{"formula": "chalcopyrite TlAgTe2", "xc": "r2SCAN+rVV10", "shear modulus of elasticity [GPa]": 12, "E-modulus [GPa]": 32}
{"formula": "Cs4Hg3Zn3Ge2Se12", "sg": "C2/c", "xc": "r2SCAN", "lattice thermal conductivity κ_a at room temperature from r2SCAN BTE calculations [W/mK]": 0.33, "b-axis κ_l at room temperature obtained by solving the BTE with the r²SCAN functional [W/mK]": 0.33, "c-axis κ_lat at room temperature from first-principles Boltzmann transport (r²SCAN) [W/mK]": 0.23, "mean free path above which phonons carry half of the heat at room temperature (Boltzmann transport, r²SCAN) [nm]": 22.2, "isotope-pure κ_ph at room temperature, averaged over directions (BTE, r2SCAN) [W/mK]": 0.30, "four-phonon (4ph) share of scattering among the phonons responsible for heat transport at room temperature from the Peierls–Boltzmann equation in r2SCAN [%]": 21.6}
{"formula": "Cs2BeGeTe4", "sg": "Cc", "xc": "DD-r2SCANH with spin-orbit coupling", "calculated energy band gap [eV]": 1.32}
{"formula": "NaCu3Co4O12", "sg": "Im-3", "xc": "r2SCANh", "ΔE_f [eV atom⁻¹]": -0.99}
{"formula": "CsZnScS3", "sg": "Cmcm", "xc": "r2SCAN+rVV10, harmonic", "min. optical phonon freq. at Γ (DFT-r2SCAN, neg. if imag.) [cm-1]": 47, "highest Γ-point phonon frequency without LO-TO splitting (r2SCAN) [cm-1]": 349, "lowest r2SCAN vibrational frequency among modes that double the unit cell (negative for an imaginary mode) [cm-1]": 36, "largest imaginary phonon frequency (r2SCAN, given as negative, 0 if none) [cm-1]": 0, "upper limit of the r2SCAN phonon spectrum [cm-1]": 367, "r²SCAN mean phonon frequency [cm-1]": 189}
{"formula": "CsMnH3", "sg": "P6_3/mmc", "xc": "r2SCAN", "ΔE_f [eV atom⁻¹]": -0.19}
{"formula": "ScAlN2", "sg": "Pna2_1", "case": "temperature: 300", "xc": "PET-MAD, anharmonic (SCPH), on a structure that the potential relaxed and DFT didn't", "minimum static SCPH frequency in the supercell at room temperature with a machine-learning interatomic potential [cm-1]": 94, "static ω of the softest cell-doubling phonon (T = 300 K, SCPH, ML potential) [cm-1]": 105, "static frequency of the lowest Γ-point optical phonon, if polar, at room temperature from SCPH with a machine-learned potential [cm-1]": 161, "σ^A (300 K, SCPH, MLIP, incl. zero-point motion)": 0.19, "MLIP-based SCPH lattice vibrational free energy at room temperature [meV per atom]": 66.8, "onset temperature of phonon stability (SCPH, ML potential) [K]": 0.0}
{"formula": "(1 1 0)-oriented LaAgTi2O6 surface", "sg": "Pc", "xc": "r2SCAN", "surface energy [J/m^2]": 1.04}